Simulation summary

Ti5Ga2N3 (R-3m), neutral Ti vacancy (site 2 of 3), 40-atom cell by BEEF-vdW -> density of states within about 0.4 eV of the Fermi level 0.464 states/eV per atom
Ti$_{10}$Ga$_{6}$N (P$\bar{3}$1m, No. 162) by vdW-DF3-opt2 -> density of states within about 0.4 eV of the Fermi level 0.928 states/eV per atom
ScIBr (P2$_{1}$/m, No. 11), Se$_\text{Br}$, 1 in every 8 substituted by HSE06+D3(BJ) (remark: doubtful: the cells may differ in a second way, such as a distortion that only some of them made, so their differences needn't come from the stated change) -> density of states within about 0.4 eV of the Fermi level 0.334 states/eV per atom
BaFeSi$_{3}$ (I4mm, No. 107), V$_\text{Si}$[0] (5-fold site), simulation box of 25 atoms by optB86b-vdW -> density of states within about 0.4 eV of the Fermi level 0.828 states/eV per atom, spin polarisation near the Fermi level -27.35 %, net spin moment of the cell 3.917 μB, largest spin moment on one atom 1.782 μB
YZr5Zn6 (Immm), neutral Zn-on-Zr antisite (site 2 of 3), 24-atom cell by r2SCAN+SOC -> density of states within about 0.4 eV of the Fermi level 0.602 states/eV per atom
ScZr$_{5}$Zn$_{4}$ (P4/mmm, No. 123), Ga$_\text{Zn}$ (site 1 of 2), 1 in every 16 substituted by DFT-r2SCAN -> density of states within about 0.4 eV of the Fermi level 0.732 states/eV per atom
RuRh$_{2}$Ga$_{3}$ (P$\bar{3}$m1, No. 164), Au$_\text{Ru}$, 16.7% Au doping by DFT-r2SCAN -> density of states within about 0.4 eV of the Fermi level 0.230 states/eV per atom
Sr$_{2}$CaAu (Cmcm, No. 63) by DFT-PBEsol -> density of states within about 0.4 eV of the Fermi level 0.965 states/eV per atom
Sc$_{3}$Ru$_{2}$Au (P4/mmm, No. 123), C$_\text{i}$[0], simulation box of 24 atoms by MS-PBEl -> density of states within about 0.4 eV of the Fermi level 0.415 states/eV per atom
LaZr$_{2}$Ga$_{2}$ (I4/mmm, No. 139), La$_\text{i}$[0], simulation box of 25 atoms by DFT-r2SCAN -> density of states within about 0.4 eV of the Fermi level 0.871 states/eV per atom
Cs$_{2}$MgPbP$_{2}$ (P$\bar{4}$m2, No. 115) by WC -> density of states within about 0.4 eV of the Fermi level 0.210 states/eV per atom
VW2Fe4Ga (Pmmm) by DFT-PBEsol -> density of states within about 0.4 eV of the Fermi level 0.966 states/eV per atom, spin polarisation near the Fermi level 51.08 %, shear modulus (Hill average) 75.30 GPa, Young's modulus (Hill average) 205.3 GPa, highest zone-centre vibration of the computed cell 275.4 cm⁻¹, largest spin moment on one atom 1.491 μB
Nb$_{3}$V$_{2}$CN$_{4}$ (P3m1, No. 156) by N12 -> density of states within about 0.4 eV of the Fermi level 0.420 states/eV per atom
CaPd$_{2}$P$_{2}$ (P2/m, No. 10), Zr$_\text{Ca}$, 1 in every 6 substituted by DFT-HSE06 -> density of states within about 0.4 eV of the Fermi level 0.299 states/eV per atom
Sc$_{3}$Zn$_{9}$Al$_{2}$ (C2/m, No. 12), V$_\text{Al}$[0], simulation box of 28 atoms by DFT-r2SCAN -> density of states within about 0.4 eV of the Fermi level 0.462 states/eV per atom
V$_{5}$Pt$_{4}$Pd (P4/mmm, No. 123) by TPSS -> density of states within about 0.4 eV of the Fermi level 0.857 states/eV per atom
RuNiCu (P3m1, No. 156) by DFT-HSE06 -> density of states within about 0.4 eV of the Fermi level 0.728 states/eV per atom
chromium disulfide (CrS$_{2}$) (Pa$\bar{3}$, No. 205) by DFT-PBEsol -> density of states within about 0.4 eV of the Fermi level 0.318 states/eV per atom, spin polarisation near the Fermi level -79.50 %, largest spin moment on one atom 2.148 μB
VRh$_{3}$ (Pm$\bar{3}$m, No. 221), Ti$_\text{V}$, 1 in every 8 substituted by HISS -> density of states within about 0.4 eV of the Fermi level 0.372 states/eV per atom
PtMn (P4/mmm, No. 123), Nb$_\text{Mn}$, 1 in every 16 substituted by DFT-r2SCAN (remark: doubtful: the run may have ended in a false, metastable or unconverged electronic or spin state) -> density of states within about 0.4 eV of the Fermi level 0.373 states/eV per atom
rutile iridium oxide, C$_\text{O}$, 12.5% C doping by DFT-PBEsol -> density of states within about 0.4 eV of the Fermi level 0.440 states/eV per atom
SrMg$_{6}$Ag$_{2}$ (P4/mmm, No. 123), Y$_\text{Sr}$, 1 in every 4 substituted by DFT-r2SCAN -> density of states within about 0.4 eV of the Fermi level 0.413 states/eV per atom
Ca2Pd4SnSi3 (P-4m2), Al substituting for Si (5-fold site), 1 in 12 by DFT-PBEsol -> density of states within about 0.4 eV of the Fermi level 0.477 states/eV per atom
Co$_{2}$Pt$_{2}$Ni$_{3}$ (R3m, No. 160), Ag$_\text{Ni}$ (site 2 of 3), 16.7% Ag doping by DFT-PBEsol -> density of states within about 0.4 eV of the Fermi level 1.151 states/eV per atom, spin polarisation near the Fermi level -62.39 %, net spin moment of the cell 11.54 μB, largest spin moment on one atom 1.878 μB